Calculated properties

crystal & space group & method & calculated density [g/cm³] & energy relative to competing phases [meV atom⁻¹] \\
\hline
Fe2Mn3O8V & R3m & r2SCAN+U & 4.81 & 39 \\